Computed values

hybrid DFT (HSE06) gives magnesium on the aluminum site next to titanium on the aluminum site in wurtzite AlN (charge -1, spin 1/2, about Cs symmetry, nucleus: Al with 4 N at 1.87 to 1.91 Å, 3.18 Å from the atom with the most spin, mean of 2 alike) (remark: the isotropic part lacks core polarization) a smallest-magnitude principal component of A(²⁷Al) of 7.95 MHz, a principal ²⁷Al hyperfine coupling of second-largest magnitude of 8.96 MHz and an aluminum-27 A-tensor principal value with the largest magnitude of 11.3 MHz.